LAK on r2SCAN geometries run on amorphous In-Ga-Zn oxide (In:Ga:Zn = 2:2:1), O atom (bonded to 3 Ga; 3.52 Å from the defect) at interstitial H (charge -1; as H on metal; nearest metals In at 2.0 Å, Ga at 2.1 Å, In at 2.2 Å, Ga at 2.6 Å and Ga at 3.0 Å) (remark: such values missed their lab check; a learned potential made the glass; usually not the lowest form at this charge) finished: ¹⁷O C_Q = 5.03 MHz
ωB97M-V//ωB97X-D3(BJ) run on gas-phase dissociative electron attachment e⁻ + AlBr3(SMe2) → AlBr2(SMe2)⁻ + Br (remark: not checked against measurements) finished: thermodynamic threshold energy at 0 K = 2.54 eV
optB88-vdW//r2SCAN+rVV10 run on bare Ru(0001), reaction Hf(MeCp)2Me(OMe) → C14H19HfO* + H* (by C-H scission; Hf(MeCp)2Me(OMe) = methoxo(methyl)bis(methylcyclopentadienyl)hafnium) at a full inhibitor layer of trimethoxy(propyl)silane (bound by Si(nPr)(OMe)3 → SiC6H15O3* + ½ H2; 1.9 per nm²), 1.57 nm² cell (remark: not checked against measurements) finished: TS energy relative to separated reactants = 1.35 eV, reaction barrier from the adsorbed state = 2.35 eV, transition-state energy difference between the inhibited and uninhibited surfaces (inhibited − uninhibited, each at its best site) = 2.92 eV
DFT-PBEsol run on BaTiO₃ (perovskite, 8 f.u.) with 1 Mg-for-Ti and 2 Ta-for-Ti substitutions, stress-free monoclinic Cm phase, most stable ordering found, pseudocubic frame with a ≤ b ≤ c (remark: not checked against measurements) finished: lattice parameter along the a axis = 4.017 angstrom, length of lattice vector b = 4.024 angstrom, lattice parameter c = 4.024 angstrom, formula unit volume Vfu = 65.06 Å3, mean bridging-anion bond angle between neighbouring octahedra = 174.8 deg, greatest deviation of any interaxial angle from 90° = 0.1 deg
HSE06 on r2SCAN geometries run on amorphous multicomponent oxide with In, Ga and Zn cations in a mole ratio of 3:1:2, H atom (of a hydroxyl; nearest O at 0.977 and 2.32 Å; its O has In at 2.29 Å (which has 6 O), In at 2.32 Å (5 O), In at 2.37 Å (4 O)) at interstitial H (charge -1; as a hydroxyl; nearest metals In at 2.7 Å, In at 2.8 Å, In at 2.8 Å, Ga at 2.9 Å and Zn at 3.3 Å) (remark: such values missed their lab check, which had only other elements; a learned potential made the glass; it may ionize in a larger cell; metals trap two of the electrons, and in HSE06 such forms are almost never as stable as charge +1) finished: ²H C_Q = 0.272 MHz, quadrupolar asymmetry parameter ηQ = 0.01
DFT-r2SCAN run on H interstitial in amorphous In-Ga-Zn-O (In:Ga:Zn = 5:1:6), q = +1, H attached to an O that binds Zn at 2.12 Å, Zn at 2.18 Å and In at 2.22 Å, with the second-nearest O 2.39 Å from H (remark: a learned potential made the glass; this method's wavenumbers just missed their lab check) finished: O-H stretching frequency in the harmonic approximation = 3653 cm⁻¹, R_O-H = 0.972 angstrom, Bader charge of the hydrogen atom = 0.58 e
transition-state theory on rev-vdW-DF2//r2SCAN+rVV10 run on bare TiN(100) slab, MoO2Br2 adsorbed on a full inhibitor layer of aniline (bound by aniline → C6H6N* + ½ H2; 4.5 per nm²), 1.78 nm² surface unit cell, gas-phase pressure of 10 Pa (remark: not checked against measurements; it binds more strongly between the inhibitors; its electronic state is in doubt; with estimated vibrations) finished: lg θeq for molecular adsorption at 400 °C, with no reactions considered = -11.2
DFT-HSE06 run on oxygen vacancy with incorporated nitrogen near the interface between amorphous Al₂O₃ and the amorphous InGaZnO₄ beneath it, z = 2.4 Å into amorphous InGaZnO₄, with z = 0 at interface 1 (remark: one site in one model; the glass itself may hold the carrier; a nearby site is lower; a lower state of another sort isn't counted; includes a wider rearrangement of the stack; this method missed its lab check) finished: (+2/+1) charge transition level above the VBM of amorphous InGaZnO₄ = 1.85 eV
PBEsol (partly with r2SCAN force constants) + T-matrix and Boltzmann transport run on 4H-carborundum in P6₃mc, #186, silicon-site tantalum, 4H, Si(k) site, q = +1, free-carrier scattering neglected, directionally averaged (remark: the same calculation in r2SCAN missed its lab check on dopants that give free carriers; the defect's scattering is probably a little low; from a small supercell, whose images affect the defect strongly) finished: κ_lat(300 K) at a defect concentration of 1×10¹⁷ cm⁻³ = 417 W/(m K), κph (T = 300 K, n_def = 1 × 10¹⁸ cm⁻³) = 373 W/(m K), κ_lat(300 K) at a defect concentration of 1×10¹⁹ cm⁻³ = 270 W/(m K), lattice heat conductivity for 1 × 10²⁰ defects per cubic centimetre at room temperature = 125 W/(m K)
HSE06 on r2SCAN geometries run on amorphous InGaZnO4 of low density (4.75 g/cm³), In atom (bonded to 5 O at 2.08 to 2.22 Å), defect-free, quenched sample 4 (remark: such values missed their lab check, which had only other elements; a learned potential made the glass) finished: ¹¹⁵In quadrupolar coupling constant C_Q = -284 MHz
HISS + one-dimensional multiphonon theory with HSE06 coupling run on bixbyite indium sesquioxide in Ia3̄, #206, indium-site vacancy, 6-coordinate In site, mean In–O bond length 2.18 Å, spin-only moments 1 μB (charge -2) and 0 μB (charge -3), charge -2 in a higher-lying local minimum (remark: one charge is never the lowest (negative U); the host also self-traps holes; from an extrapolated curve; other routes probably dominate; such values missed their lab check badly, and real capture can be far faster) finished: direct non-radiative multiphonon capture cross-section for holes at room temperature, defect initially in charge state -3 = 1e-15 cm²
rev-vdW-DF2//r2SCAN+rVV10 run on Si(001)-(2×1)-H surface with SB steps (rebonded), reaction Si3H8(g) + H* → Si2H5* + SiH4(g) (exchange with a surface group; the molecule's Si atom gives one of its own H atoms to the leaving group, and takes the surface's) at a surface Si atom that is rebonded to a step, A = 4.73 nm² per surface cell (remark: not checked against measurements) finished: energy barrier measured from the adsorbed state = 1.67 eV, transition state energy with respect to the isolated reactants = 1.21 eV, reverse reaction barrier relative to the adsorbed product state = 1.89 eV, max(Ej − Ei) over all states i and later states j of the reaction path, including the desorbed state = 1.67 eV
rev-vdW-DF2 run on TiCl₄ adsorbed on bare W-terminated WC(0001), coverage 1.14 × 10¹⁴ cm⁻², molecular state (remark: the same calculation in r2SCAN+rVV10 missed its lab check; at best metastable, as a reacted form is lower in r2SCAN+rVV10) finished: electronic adsorption energy ΔE_ads, exothermic negative = -2.49 eV
ωB97M-V//ωB97X-D3(BJ) run on gaseous SbCl2Br, name: bromodichloroantimony finished: proportion of Br 4p character in the vertically ionised molecular orbital = 32 %, proportion of Cl 3p character in the vertically ionised molecular orbital = 30 %, proportion of Sb 5p character in the vertically ionised molecular orbital = 20 %, proportion of Sb 5s character in the vertically ionised molecular orbital = 16 %, rms radius of the hole orbital for vertical ionization = 2.2 angstrom
LAK + Boltzmann transport with a constant mean free path run on Al₈Mo₃ in C2/m, #12, at the r2SCAN equilibrium geometry, lattice constants ordered b < a < c (remark: the same calculation in r2SCAN missed its lab check; its Fermi surface is small, so slight doping could change this greatly; it has a gap, or nearly one, in some functional, so may be no metal; a component's sign depends on the scattering that is assumed) finished: directional mean of the ordinary Hall coefficient for ωcτ ≪ 1 at 295 K (RH < 0 for electrons) = -186 ×10⁻¹⁰ m³/C
transition-state theory on optB88-vdW//r2SCAN+rVV10 run on AlN(0001) with 0.75 ML NH₂ and 0.25 ML NH₃ on the surface Al atoms, after the reaction N-H* + MoO₂Cl₂ → N-MoO₂Cl* + HCl, reaction MoO2Cl* + H2 → MoHO2* + HCl, 1.00 nm² surface unit cell, gas-phase pressure of 10 Pa (remark: not checked against measurements; the polar slab has an unscreened field; the precursor's own reaction is doubtful; the reference surface relaxed to a lower form) finished: Arrhenius activation energy Ea with the adsorbed state as initial state, T = 250 °C = 1.60 eV, log k (base 10, k in s⁻¹) for the surface reaction from the adsorbed state at 250 °C = -6.1, log10 of the probability of reaction per gas-surface collision at 250 °C = -18.5
LAK + Landauer transport run on the fcc Cu(111) / 7 atomic planes of Ta-terminated rock-salt TaN(111) / fcc Cu(111) junction, listed from the bottom up, matched at 13:9:13 surface cells, strained by up to 1.5%, each crystal's close-packed rows turned from the last one's by 14° then 14°, the two leads aligned (remark: the same calculation in r2SCAN missed its lab check on sharp joins of pure metals; an idealized interface) finished: RA product = 2.22 fΩ m², R̄ = 71.2 %, G/A (Landauer) = 0.3206 ×10¹⁵ S/m²
HSE06 ΔSCF on HSE06+D3(BJ) geometries run on a-Al₂O₃/SnO(001), O atom (bonded to 3 Al at 1.74 to 1.99 Å; 4.6 Å into the amorphous Al2O3 from the interface) in a stack (remark: atoms' shifts narrowly missed their lab check; one small model of the interface; includes this model's interface dipole) finished: O 1s core-electron binding energy shift (ΔCEBE), with the SnO interior average set to zero = 1.48 eV
DFT-r2SCAN run on amorphous In-Ga-Zn oxide (In:Ga:Zn = 2:1:2), Zn atom (bonded to 4 O; 2.72 Å from the defect) at interstitial H (charge -1; as a hydroxyl; nearest metals In at 2.6 Å, In at 2.6 Å, Zn at 2.7 Å, Zn at 2.8 Å and Zn at 3.0 Å) (remark: such values missed their lab check; a learned potential made the glass; it may ionize in a larger cell; metals trap two of the electrons, and in HSE06 such forms are almost never as stable as charge +1; includes a lasting rearrangement of the glass) finished: QCC C_Q for Zn-67 = -23.6 MHz, quadrupolar asymmetry parameter ηQ = 0.57
optB88-vdW//rev-vdW-DF2 run on SiCl* → Cl* + Si* on W(110) (remark: not checked against measurements) finished: reaction energy E_rxn, non-interacting separate adsorbates = -0.65 eV
rev-vdW-DF2 run on HBr adsorbed on Mo(110) precovered with 3.6 Br per nm², 1.12 nm² cell (remark: this method missed its lab check on clean surfaces) finished: adsorbate binding energy (negative = attractive) = -0.53 eV, change in adsorption energy relative to the clean surface (positive = weaker binding) = -0.01 eV
optB88-vdW//PBE0-D3(BJ) run on gas-phase reaction SiHCl3 → SiCl2 + HCl (remark: the same calculation in ωB97M-V missed its lab check on main-group barriers) finished: Eyring activation enthalpy at 298 K (single step) = 244.0 kJ mol⁻¹
BEEF-vdW on rev-vdW-DF2 geometries run on pristine α-Al₂O₃(0001), ordered monolayer of the phosphonic acid C8H19O3P (R-PO(OH)2 → RPO3H* + H*, R = octyl, H* on a surface anion), 1-molecule cell, 5.11 molecules/nm² (remark: not checked against measurements; protons moved, so the layer isn't quite the equation's product; includes a rearrangement of the surface) finished: monolayer formation energy per molecule from the uncoated substrate and the vapor (negative values favorable) = -3.18 eV
B2GP-PLYP-D3(BJ)//ωB97X-D3(BJ) run on gas-phase dissociative electron attachment e⁻ + SiI(OMe)3 → Si(OMe)3⁻ + I (remark: not checked against measurements) finished: thermodynamic threshold energy at 0 K = 2.30 eV
r2SCAN+rVV10 run on ScF3(100) at its sixfold site, reaction ScI* + F* + HI(g) → ScI2* + HF(g) at a top Sc atom (originally bonded to 6 F), 1.62 nm² cell (remark: not checked against measurements) finished: energy of reaction for ligand uptake = 0.10 eV
optB88-vdW//rev-vdW-DF2 run on reaction Si2H6* + Cl* → SiH3SiH2* + HCl* on Sc/Si-terminated ScSi(010) (axes c < a < b) (remark: the same calculation in rev-vdW-DF2 missed its lab check; the program warned about an electronic state; a reactant or product has no intact minimum) finished: energy barrier measured from the isolated adsorbed reactants = 2.85 eV
DFT-r2SCAN run on extra O atom at an interstitial site in an Pt(111)/a-HfO₂/Pt(111) sandwich, 1.9 Å from the terminating plane of the electrode at interface 2, density per area 9.9×10¹³ cm⁻² (remark: one site in one model; includes a wider rearrangement of the stack; not checked against measurements) finished: formation energy with the electron reservoir at the electrode Fermi level and O₂ molecules as the atomic reservoir = -1.55 eV
r2SCAN+rVV10 with HSE06 band edges + a polaron self-interaction correction run on hexagonal cadmium(II) sulfide, cadmium-site zirconium (remark: less sure for a partly filled d or f shell) finished: double donor level (+1/+2) above Ev = 1.78 eV, double donor level (+1/+2) below Ec = 0.45 eV
PW6B95-D3(BJ)//ωB97X-D3(BJ) run on post-reaction complex for the gas-phase ligand metathesis IrCl(CO)₃ + Al(CH₃)₃ → Ir(CH₃)(CO)₃ + Al(CH₃)₂Cl, singlet state (remark: not checked against measurements) finished: relative enthalpy at 298 K (vs. separated reactants) = -122.6 kJ mol⁻¹
non-spin-polarized r2SCAN+rVV10//rev-vdW-DF2 in VASP run on reaction SiF4* → SiF3* + F* on CsCl-type RuSi(110) (remark: the same calculation in rev-vdW-DF2 missed its lab check; these minima needn't be the lowest) finished: Ea,fwd (from the adjacent pre-TS minimum) = 0.036 eV, activation energy for the back reaction from the local minimum just after the saddle point = 0.168 eV
DD-RSH-CAM run on ferroelectric lithium metatantalate in R3c, #161, lithium-site ruthenium finished: Ru–O nearest-neighbour bond length for charge +5 = 1.86 angstrom, ruthenium displacement from the lattice site in the +5 charge state = 0.34 angstrom, Ru–O nearest-neighbour bond length for charge +4 = 1.91 angstrom, ruthenium displacement from the lattice site in the +4 charge state = 0.27 angstrom, Ru–O nearest-neighbour bond length for charge +3 = 1.93 angstrom, ruthenium displacement from the lattice site in the +3 charge state = 0.29 angstrom
PBEsol + non-self-consistent spin-orbit coupling on rescaled r2SCAN geometries run on metallic rhodium in Fm3̄m, #225, free-standing (111) slab, 0.66 nm thick,, number of atomic layers: 3, T: 300 K, transport axis: [12̄1] (remark: not checked against measurements) finished: ballistic conductance per unit width G/W = 17.0 G₀/nm, conductance per unit cross-section in the ballistic limit = 2.02 ×10¹⁵ S/m², ballistic conductance per area normalized to the bulk value = 0.885, conductivity ratio σ/σ_bulk assuming equal, constant relaxation times = 0.674